Calculations on rutile FeF2 (P42/mnm) (+0.5% uniaxial strain along [001]) with SevenNet-0 (machine-learned potential) yield an E_strain of 0.070 meV/atom and a longitudinal stress in uniaxial tension (+) or compression (−) of 0.343 GPa.
With PET-OMat-S (machine-learned potential), we obtain for 4H-SiC (P63mc) (+2.25% biaxial strain in the (0001) plane) an E_strain of 18.13 meV/atom and an avg. in-plane stress (+ = tension) of 11.70 GPa.
Calculations on orthorhombic Mo1 O9 W2 (Cmmm) (under uniaxial strain of -1% in the [010] direction) with PBEsol yield an E_strain of 1.829 meV/atom and a longitudinal stress in uniaxial tension (+) or compression (−) of -3.571 GPa.
With EAM (force field), we obtain for orthorhombic Mo1 Ti1 (Cmmm) ([100], [010] shear strain component = +2.4%) (remark: doubtful: it relaxed to a cell whose proportions differ from the given one's by over 8%) an E_strain of 2.771 meV/atom and a shearing stress of 2.242 GPa.
With PBE+D3(BJ), we obtain for monoclinic In3 Sb3 Se1 Te8 (Cm) ((001)-plane biaxial strain: +1.6%) an E_strain of 2.855 meV/atom and an avg. in-plane stress (+ = tension) of 0.909 GPa.
With PET-OMat-S (machine-learned potential), we obtain for rhombohedral perovskite LaAlO3 ((0001)-plane biaxial strain: +0.8%) an E_strain of 1.801 meV/atom and an avg. in-plane stress (+ = tension) of 3.192 GPa.
With PET-OMat-S (machine-learned potential), we obtain for tetragonal Ba2 O9 Sr1 Ti3 (P4/mmm) (-4.5% [100] uniaxial strain, lateral dimensions fixed) an E_strain of 27.18 meV/atom and a longitudinal stress in uniaxial tension (+) or compression (−) of -16.27 GPa.
Calculations on orthorhombic ordered GaTe0.5Se0.5 (Fmmm) ((001)-plane biaxial strain: -1%) with PET-OMAD-S (machine-learned potential) yield an E_strain of 1.297 meV/atom and an avg. in-plane stress (+ = tension) of -0.856 GPa.
With MACE-MPA-0 (machine-learned potential), we obtain for trigonal Ag1 Cu2 Sb1 (P3m1) (under uniaxial strain of -0.75% in the [11-20] direction) an E_strain of 0.089 meV/atom and a longitudinal stress in uniaxial tension (+) or compression (−) of -0.214 GPa.
With PET-OMat-S (machine-learned potential), we obtain for monoclinic Al6 Cu2 Rh1 (C2/m) (under uniaxial strain of -2% in the [100] direction) an E_strain of 2.544 meV/atom and a longitudinal stress in uniaxial tension (+) or compression (−) of -2.481 GPa.
With MACE-MPA-0 (machine-learned potential), we obtain for rhombohedral Ga1 In1 O6 Sc2 (R3) (under uniaxial strain of -2.25% in the [11-20] direction) an E_strain of 3.725 meV/atom and a longitudinal stress in uniaxial tension (+) or compression (−) of -4.371 GPa.
With Tersoff (force field), we obtain for monoclinic ordered Ge0.25Si0.75 (Cm) (under uniaxial strain of +2% in the [001] direction) an E_strain of 2.480 meV/atom and a longitudinal stress in uniaxial tension (+) or compression (−) of 1.755 GPa.
Calculations on tetragonal La1 S1 Sb1 Zn1 (P4/nmm) ((100)-plane biaxial strain: -4.5%) with r2SCAN+rVV10 yield an E_strain of 14.84 meV/atom and an avg. in-plane stress (+ = tension) of -2.264 GPa.
With PBEsol, we obtain for monoclinic Al1 F5 Ni1 (C2/m) ((001)-plane biaxial strain: -1.6%) (remark: doubtful) an E_strain of 6.470 meV/atom.
Calculations on wurtzite-derived MgGeN2 (+3% biaxial strain parallel to (001), zero out-of-plane strain) with PET-OMat-S (machine-learned potential) yield an E_strain of 22.75 meV/atom and an avg. in-plane stress (+ = tension) of 9.392 GPa.
With GFN1-xTB (tight binding), we obtain for monoclinic ordered GaP0.5As0.5 (Cm) (under uniaxial strain of +1.6% in the [001] direction) an E_strain of 1.457 meV/atom and a longitudinal stress in uniaxial tension (+) or compression (−) of 1.269 GPa.
With GFN1-xTB (tight binding), we obtain for monoclinic Pb6 S1 Se2 Te3 (C2/m) (+3.6% biaxial strain parallel to (001), zero out-of-plane strain) an E_strain of 44.05 meV/atom and an avg. in-plane stress (+ = tension) of 6.667 GPa.
With SevenNet-l3i5 (machine-learned potential), we obtain for HfMoN2 (P-3m1) (+1.6% biaxial strain in the (11-20) plane) an E_strain of 8.759 meV/atom and an avg. in-plane stress (+ = tension) of 7.942 GPa.
Calculations on trigonal As2 Cd2 Sr1 (P-3m1) (+2.4% biaxial strain parallel to (0001), zero out-of-plane strain) with PBEsol yield an E_strain of 10.98 meV/atom and an avg. in-plane stress (+ = tension) of 2.973 GPa.
Calculations on monoclinic C1 Ge1 Si10 (Cm) ([010], [001] shear strain component = +1.12%) with PBE yield an E_strain of 0.376 meV/atom and a shearing stress of 0.567 GPa.
With PBEsol, we obtain for A7 Sb (under uniaxial strain of +1.2% in the [0001] direction) an E_strain of 0.537 meV/atom and a longitudinal stress in uniaxial tension (+) or compression (−) of 0.549 GPa.
Calculations on orthorhombic Ag1 As1 Cl1 In1 (I2_12_12_1) ((001)-plane biaxial strain: +1%) with PET-OMat-S (machine-learned potential) yield an E_strain of 0.781 meV/atom and an avg. in-plane stress (+ = tension) of 0.431 GPa.
With r2SCAN, we obtain for orthorhombic ordered Si0.5Ge0.25Sn0.25 (Pmm2) ((001)-plane biaxial strain: +3%) an E_strain of 17.00 meV/atom and an avg. in-plane stress (+ = tension) of 3.603 GPa.
Calculations on trigonal As2 In6 P3 Sb1 (P3m1) (-1.5% biaxial strain parallel to (0001), zero out-of-plane strain) with PW91 yield an E_strain of 5.278 meV/atom and an avg. in-plane stress (+ = tension) of -2.021 GPa.